At the MACE-MPA-0 (machine-learned potential) level, Li2TaNbO6 (R-3) shows a modulus of rigidity (Hill average) of 95.41 GPa, a Young's modulus (Voigt–Reuss–Hill average) of 233.7 GPa, an elastic tensor component C11 of 266.2 GPa, an elastic tensor component C12 of 56.10 GPa, an elastic tensor component C13 of 94.56 GPa and an elastic tensor component C33 of 250.2 GPa.